Simulation summary

Within r²SCAN-D4/SMD//B3LYP-D4 with no outer waters, the reaction of [Ta(HPO₄)(OH)₃(H₂O)₂] with H₃PO₄ in water to give [Ta(H₂PO₄)₂(OH)₃(H₂O)] and H₂O (ligand, in any protonation state: phosphate) (remark: not checked against measurements, and ωB97M-V/SMD's mean absolute error on binding constants is 8.1 log units) is found to have a log_10 K (25 °C) of 8.2.
An oxygen divacancy (VO–VO) in tetragonal HfSiO₄ (I4₁/amd) (charge -3, spin 1/2, about C1 symmetry, nucleus: O with 1 Si at 1.62 Å and 2 Hf at 2.17 to 2.36 Å, 3.7 Å from the atom with the most spin) was studied in DFT-HSE06 (remark: the sign means little, as η is near 1), where its ¹⁷O NQCC equals 2.76 MHz and its asymmetry parameter η equals 0.95.
P incorporated on the Al sublattice (PAl) in sapphire (Al₂O₃) (neutral, 1e20 defects/cm³, averaged over directions) was studied in r²SCAN + T-matrix and Boltzmann transport (remark: this method missed its lab check), where its lattice thermal conductivity (T = 300 K, boundary mean free path Λb = 20 nm) equals 11.0 W/(m K), its lattice thermal conductivity (T = 300 K, boundary mean free path Λb = 100 nm) equals 17.7 W/(m K) and its lattice thermal conductivity (T = 300 K, boundary mean free path Λb = 1000 nm) equals 26.2 W/(m K).
Within r²SCAN+rVV10//rev-vdW-DF2, CH₃NC* → CH₂NC* + H* on Co(0001) (remark: not checked against measurements) is found to have a ΔrE for separately adsorbed species of 0.38 eV.